Computed values

Calculations on La₂AgCu in Pmc2₁ with MACE-MPA-0 (machine-learned potential) (remark: without LO-TO splitting) yield an ω_max(Γ) of 115 cm^-1.
With MACE-MPA-0 (machine-learned potential), we obtain for ScRhPtIn in I-4m2 (remark: without LO-TO splitting) an ω_max(Γ) of 223 cm^-1.
With PBEsol, we obtain for In3Ga2P4Sb in R3m (remark: without LO-TO splitting) an ω_max(Γ) of 350 cm^-1.
Calculations on NaHgSe in C2/m with PET-OMat-S (machine-learned potential) (remark: without LO-TO splitting) yield an ω_max(Γ) of 224 cm^-1.
With PET-MAD-S 1.6 (machine-learned potential), we obtain for Sr₂Pd₂Bi₃ in C2/m (remark: without LO-TO splitting) an ω_max(Γ) of 124 cm^-1.
With PBEsol, we obtain for BaCuZn₂ in R3m (remark: without LO-TO splitting) an ω_max(Γ) of 205 cm^-1.
With PET-OMat-S (machine-learned potential), we obtain for Ta₂VFe₃ in P6₃/mmc (remark: without LO-TO splitting) an ω_max(Γ) of 345 cm^-1.
Calculations on Mg₄YAg in Pmma with PET-MAD-S 1.6 (machine-learned potential) (remark: without LO-TO splitting) yield an ω_max(Γ) of 296 cm^-1.
Calculations on Pt₄Cu in I4/m with MEAM (force field) (remark: without LO-TO splitting) yield an ω_max(Γ) of 172 cm^-1.
With PBEsol, we obtain for ordered Hf₀.₂Zr₀.₄Ti₀.₄N in Immm (remark: without LO-TO splitting) an ω_max(Γ) of 604 cm^-1.
Calculations on Ti₇Rh in Immm with PBEsol (remark: without LO-TO splitting) yield an ω_max(Γ) of 266 cm^-1.
With MACE-MPA-0 (machine-learned potential), we obtain for RuRh₃Co₂ in P3m1 (remark: without LO-TO splitting) an ω_max(Γ) of 254 cm^-1.